Calculated properties

Within PBEsol, Ti_3 supported on bare W2N(001) with the tetragonal β-Mo2N structure (most stable horizontal arrangement) (remark: the surface is metastable, as it has a lower form) is found to have a shortest Ti-Ti distance within the cluster of 2.98 Å, a shortest distance to a surface N atom of 1.91 Å, a net Bader charge on the cluster of 2.30 e, a net Hirshfeld spin moment on the cluster of 0.0 μB and an adhesion energy against the free cluster frozen in this shape (positive if bound) of 13.50 eV.
AlMe2Cl adsorbed on hydroxylated anatase TiO2(001), with 4.7 terminal OH per nm² (non-dissociative adsorption, θ = 0.78 nm⁻²) was studied in r2SCAN+rVV10 (remark: the real surface's reconstruction is left out; at best metastable, as a reacted form is lower in r2SCAN+rVV10), where its shortest bond from adsorbate Al to surface O equals 1.88 Å, its shortest hydrogen bond (O-H···Cl, from the surface's H to the acceptor) equals 2.16 Å, its largest change in Al-Cl bond length on adsorption equals 0.084 Å and its largest change in Al-C bond length on adsorption equals 0.027 Å.
Within r2SCAN+rVV10, the W/o-Hf0.5Zr0.5O2/W stack in short circuit ((001)-oriented Pca2_1 film, (110)-oriented metal) (8 cation planes thick, ordered alloy, bcc W strained to fit the film, abrupt single-domain model, polarization counted from cubic fluorite, with Ta in place of all the outermost cations and 1/2 O added for each outermost cation at its top interface, polarized toward the top interface, at the interface that the polarization points toward) (remark: not checked against measurements) is found to have an areal density of contacts from the film's O to the electrode's W of 15.1 per nm², a shortest length of contacts from the film's O to the electrode's W of 2.00 Å, a mean length of contacts from the film's O to the electrode's W of 2.17 Å, an areal density of contacts from the film's Ta to the electrode's W of 29.0 per nm², a shortest length of contacts from the film's Ta to the electrode's W of 2.67 Å and a mean length of contacts from the film's Ta to the electrode's W of 3.26 Å.
Within HSE06 on r2SCAN geometries, a Zn atom (bonded to 4 O; 2.62 Å from the defect) at interstitial H (charge +1; as a hydroxyl; nearest metals Zn at 2.6 Å, Zn at 2.6 Å, Zn at 2.7 Å, In at 2.9 Å and Ga at 3.1 Å) in amorphous InGaZnO4 (cooled at 270 K/ps) (remark: such values missed their lab check; a learned potential made the glass; the sign means little, as η is near 1) is found to have a quadrupole coupling C_Q of ⁶⁷Zn of -22.1 MHz.
Within HSE06 on r2SCAN geometries, an O atom (bonded to 1 In and 2 Ga; 3.62 Å from the defect) at interstitial H (charge +1; as a hydroxyl; nearest metals Ga at 2.5 Å, Ga at 2.5 Å, Ga at 2.7 Å, Ga at 3.3 Å and Ga at 3.5 Å) in amorphous In-Ga oxide (In:Ga = 1:2) (remark: such values missed their lab check; a learned potential made the glass) is found to have a quadrupole coupling C_Q of ¹⁷O of 5.46 MHz.
Within DD-PBE0 on HSE06 geometries, N on O's site next to N on O's site in monoclinic HfO2 (P21/c) (charge +2, spin 1, on the O site with 3 Hf at a mean 2.08 Å and the O site with 3 Hf at a mean 2.08 Å, about C1 symmetry, nucleus: N with 1 N at 1.27 Å and 2 Hf at 2.22 to 2.26 Å, part of the defect and with the most spin) is found to have an isotropic ¹⁴N hyperfine coupling a of 12.8 MHz, an axial ¹⁴N hyperfine coupling b (A∥ = a + 2b) of -11.5 MHz and a net spin on the atom (in its Voronoi cell) of 0.858 electrons.
Within HSE06-D3(BJ)//r2SCAN+rVV10, the reaction AsH2C(CH3)3(g) → AsHC(CH3)3* + H* (dissociative adsorption; AsHC(CH3)3 goes to the Si atom and H to the Ge atom) at the two atoms of one dimer (bare Si and bare Ge) on otherwise H-covered Si(001)-2×1 (2.36 nm² cell) (remark: not checked against measurements) is found to have an adsorption energy before reaction (negative if bound) of -1.60 eV and a reaction energy (from the separated reactants to the product) of -2.50 eV.
Within rev-vdW-DF2, Co(Me-amd)2 adsorbed on Co/Si-terminated CoSi(100) precovered with 6.4 Cl per nm² (1.56 nm² cell, Me-amd: N,N'-dimethylacetamidinate) is found to have a net Bader charge on the adsorbate of -0.30 e, a work function change on adsorption of -1.38 eV and a highest harmonic wavenumber of the adsorbate of 3085 cm-1.